Calculated properties

RPBE//rev-vdW-DF2 run on the reaction CH3C(CH3)NH* → CH3C(CH3)N* + H* on Si-terminated Mo3Si(110) finished: ETS − EIS, with the adsorbed reactant as initial state = 1.01 eV, transition-state energy referenced to the vapour-phase reactant = 0.74 eV
transition-state theory on optB88-vdW//r²SCAN+rVV10 run on pristine W(110), reaction [C5H4N]* + HfCp2Me2 → Me* + [C5H4N]Hf(C5H5)2Me* (HfCp2Me2 = bis(cyclopentadienyl)dimethylhafnium) at a full inhibitor layer of pyridine (bound by pyridine → C5H4N* + ½ H2; 4.7 per nm²), 1.48 nm² cell, gas at 10 Pa (remark: not checked against measurements; a higher saddle may lie on the way; from a constrained structure, not a true saddle; the product can fall back, so it assumes a further step that takes 1 s; with estimated vibrations) finished: log10 of net reaction events per site per second at 150 °C, disregarding competing reactions = -34.8, log10 of net reaction events per site per second at 250 °C, disregarding competing reactions = -31.3, log10 of net reaction events per site per second at 350 °C, disregarding competing reactions = -28.9
CCSD(T)//PBE0-D3(BJ) run on gas-phase reaction SbCl3(NH2Me) → SbCl3 + MeNH2 (remark: not checked against measurements) finished: DH_298 (bond dissociation enthalpy) = 50.1 kJ mol⁻¹
PBEsol (partly with r²SCAN force constants) + T-matrix and Boltzmann transport run on zinc-blende gallium phosphide, carbon replacing gallium, charge +1, no free-carrier scattering, 1e20 defects/cm³ (remark: the same calculation in r2SCAN missed its lab check on dopants that give free carriers; the defect's scattering is probably a little low) finished: mean defect scattering rate of 0.5 THz phonons = 0.011 ns⁻¹, mean defect scattering rate of 1 THz phonons = 0.20 ns⁻¹, mean defect scattering rate of 1.5 THz phonons = 1.4 ns⁻¹, mean defect scattering rate of 2 THz phonons = 7.7 ns⁻¹, mean defect scattering rate of 3 THz phonons = 52 ns⁻¹
r²SCAN+rVV10 run on m-Hf0.5Zr0.5O2 (100) slab in vacuum (P21/c, 5 cation layers), Hf and Zr in alternate planes, bare (remark: not checked against measurements; the k-mesh can miss a band edge) finished: EA (bulk band edge, higher-vacuum-level surface) = 3.57 eV, χ (bulk CBM, lower-E_vac side) = 3.34 eV
rev-vdW-DF2 run on reaction Ru(acac)3(g) + Al(CH3)3(g) + 1/2 H2(g) → RuAl(s) + Hacac(g) + 1/2 CH3CHCHC(CH3)O(g) + 3/2 CH3CCC(CH3)O(g) + 3/2 HCHO(g) + 3/2 CH4(g) + 1/2 H2O(g), Hacac: acetylacetone (enol), acac: acetylacetonate (remark: this method missed its lab check, putting depositions too far uphill) finished: reaction energy from total electronic energies = 2.37 eV, Gibbs reaction energy at 200 °C, all gases at 1 bar each = -0.96 eV, Gibbs reaction energy at 300 °C, all gases at 1 bar each = -1.61 eV, Gibbs reaction energy at 400 °C, all gases at 1 bar each = -2.25 eV
r²SCAN with half a core hole run on amorphous In-Ga-Zn oxide (In:Ga:Zn = 3:1:2), O atom (neighbours Ga at 1.88 Å (which has 4 O), Zn at 1.94 Å (4 O), Ga at 2.07 Å (5 O)), defect-free, quenched sample 4, 1 eV broadening, energy scale calibrated to ZnO's measured peak (remark: such values missed their lab check; a learned potential made the glass) finished: rising-edge energy at 0.25 Mb in the O K-edge absorption spectrum = 532.15 eV, O K-edge XAS centroid (528–548 eV) = 538.86 eV, O K-edge NEXAFS peak position (1st of 3) = 534.9 eV, energy of the 2nd of 3 peaks in the O K-edge XANES = 538.5 eV, O K-edge XANES peak position (peak 3 of 3) = 545.8 eV
PBE0-D3(BJ) run on gaseous AsH2(OSiMe3) finished: dipole moment = 1.06 D, ε_HOMO = -7.54 eV, calculated energy difference between the LUMO and the HOMO = 7.00 eV, E_ZPVE = 343.5 kJ mol⁻¹, standard molar entropy at 298 K = 431 J/(mol K), harmonic frequency of the strongest IR band = 936 cm^-1
HSE06 on r²SCAN+rVV10 geometries run on polar orthorhombic ZrO2 (space group Pca2₁), (111) film at +2% biaxial strain, uniform polarization reversal through the tetragonal structure finished: calculated band gap (at the transition state) = 5.75 eV
r²SCAN+rVV10 run on OH-terminated wz-CoO(0001), 5.7 bridge-bonded OH per nm², a model for cobalt's native oxide, reaction O-H* + Mo(NMe2)4 → O-Mo(NMe2)3* + HNMe2 (Mo(NMe2)4 = tetrakis(dimethylamido)molybdenum), 1.40 nm² cell (remark: this method missed its lab check on barriers; a spin crossing wasn't calculated) finished: ETS − E(separated reactants) = -1.68 eV
r2SCAN run on anatase titanium dioxide, interstitial silicon atom, in the lowest form on its migration path (remark: an unsure charge correction; not checked against measurements) finished: trace of the relaxation volume tensor for q = +4, EF at the VBM = 14.2 Å³, defect relaxation volume in charge state +4 at EF = E_CBM = 12.0 Å³
r²SCAN on PBEsol geometries run on dimolybdenum nitride (space group I41/amd, No. 141), randomly distributed Mo vacancies, 6.2 per 100 lattice sites, or 9% of the Mo sites (remark: the perfect host distorts too; even the perfect host changes shape in PBEsol, so it may not keep this structure) finished: rough proportion of the projected density of states (PDOS) at the Fermi energy due to molybdenum = 94 %, rough proportion of the projected density of states (PDOS) at the Fermi energy due to nitrogen = 6 %